DFT results

MgGeO3 in R3, -2.4% biaxial strain in the (0001) plane by PET-OMAD-S+D3(BJ) (machine-learned potential) → energy relative to the unstrained cell 14.98 meV/atom, mean in-plane stress, positive in tension -10.79 GPa
PNO2F6 in C2/m, -1% biaxial strain in the (001) plane by rev-vdW-DF2 → energy relative to the unstrained cell 0.850 meV/atom, mean in-plane stress, positive in tension -0.404 GPa
In2Al5Sb6As in R3m, -1.5% (0001) biaxial strain by DFT-r2SCAN → energy relative to the unstrained cell 5.035 meV/atom, mean in-plane stress, positive in tension -1.819 GPa
Pb2YNbO6 in C2/m, +1.6% biaxial strain in the (001) plane by PET-OMat-S (machine-learned potential) → energy relative to the unstrained cell 4.251 meV/atom, mean in-plane stress, positive in tension 2.855 GPa
anatase titanium(IV) oxide, -3% (001) biaxial strain by PET-OMat-S (machine-learned potential) → energy relative to the unstrained cell 17.30 meV/atom, mean in-plane stress, positive in tension -7.500 GPa
C6F8O4 in P-1, -3% uniaxial strain along [100] by rVV10 → energy relative to the unstrained cell 0.842 meV/atom, uniaxial stress, positive in tension -0.757 GPa
MgSn5O6 in P4mm, -1% (001) biaxial strain by MACE-MPA-0+D3(BJ) (machine-learned potential) → energy relative to the unstrained cell 1.673 meV/atom, mean in-plane stress, positive in tension -1.525 GPa
Pt3AuZn4 in P4/mmm, uniaxial [100] strain of +1% by MACE-MPA-0 (machine-learned potential) → energy relative to the unstrained cell 0.601 meV/atom, uniaxial stress, positive in tension 1.254 GPa
Ti5CrMn6 in Immm, +3% uniaxial strain along [010] by MACE-MPA-0 (machine-learned potential) → energy relative to the unstrained cell 9.015 meV/atom, uniaxial stress, positive in tension 7.159 GPa
CoNiIn12 in I4/mmm, -1.5% (110) biaxial strain by DFT-r2SCAN (remark: doubtful) → energy relative to the unstrained cell 3.725 meV/atom
CuInTe2 in Pmn21, +3% biaxial strain in the (001) plane by DFT-PBEsol → energy relative to the unstrained cell 8.306 meV/atom, mean in-plane stress, positive in tension 1.430 GPa
RbMg4Sb3 in P4/mmm, uniaxial [001] strain of -0.5% by SevenNet-0 (machine-learned potential) → energy relative to the unstrained cell 0.051 meV/atom, uniaxial stress, positive in tension -0.106 GPa
tetradymite-type Sb2SeTe2 in R-3m, -3% biaxial strain in the (11-20) plane by r2SCAN+D3(BJ) → energy relative to the unstrained cell 13.48 meV/atom, mean in-plane stress, positive in tension -2.492 GPa
Bi8Te3 in R-3m, -0.5% (0001) biaxial strain by DFT-PBEsol → energy relative to the unstrained cell 0.374 meV/atom, mean in-plane stress, positive in tension -0.342 GPa
In3Al2N2As3 in R3m, -1.2% biaxial strain in the (0001) plane by SevenNet-0 (machine-learned potential) → energy relative to the unstrained cell 2.222 meV/atom, mean in-plane stress, positive in tension -1.382 GPa
Ca5Bi2O2 in P4/mmm, (001)-plane biaxial strain: +3.6%, cell clamped out of plane by PET-MAD-S 1.6 (machine-learned potential) → energy relative to the unstrained cell 24.52 meV/atom, mean in-plane stress, positive in tension 4.157 GPa
dialuminum tritelluride (Al2Te3) in I41md, uniaxial [110] strain of +2.4% by DFT-r2SCAN → energy relative to the unstrained cell 1.200 meV/atom, uniaxial stress, positive in tension 0.475 GPa
vanadium(II) selenide (VSe) in P63/mmc, (10-10)-plane biaxial strain: +2.4%, cell clamped out of plane by MACE-MPA-0 (machine-learned potential) (remark: not the ground state) → energy relative to the unstrained cell 9.858 meV/atom, mean in-plane stress, positive in tension 3.490 GPa
ordered Rb1.5K0.5CuSb in Pm, uniaxial [100] strain of -1.2% by DFT-r2SCAN → energy relative to the unstrained cell 0.129 meV/atom, uniaxial stress, positive in tension -0.114 GPa
pyrochlore indium pyrosilicate, shear strain of +1.8% between the [001] and [110] directions by DFT-PBEsol → energy relative to the unstrained cell 0.806 meV/atom, shear stress 1.495 GPa
Ta3Ti2W3 in Immm, uniaxial [001] strain of -0.8% by EAM (force field) → energy relative to the unstrained cell 0.790 meV/atom, uniaxial stress, positive in tension -1.869 GPa
V6MoFe in P4/mmm, (001)-plane biaxial strain: +2.4%, cell clamped out of plane by DFT-r2SCAN (remark: doubtful) → energy relative to the unstrained cell 22.20 meV/atom
wolframite indium orthotantalate, -0.5% (001) biaxial strain by PET-OMat-S (machine-learned potential) → energy relative to the unstrained cell 0.510 meV/atom, mean in-plane stress, positive in tension -1.314 GPa
Sc2Cu2Al2InSn in Cmmm, (100)-plane biaxial strain: +2.25%, cell clamped out of plane by PET-MAD-S 1.6 (machine-learned potential) → energy relative to the unstrained cell 10.21 meV/atom, mean in-plane stress, positive in tension 3.875 GPa